First-principles data

Within r2SCAN, LiMg31O32 (Pm-3m) is found to have a ρ_calc of 3.56 g/cm³, an E_hull (compound itself excluded from the hull) of 15 meV atom⁻¹, an atomisation energy per atom of 5.19 eV per atom and a DOS(EF) of 0.22 per eV per atom.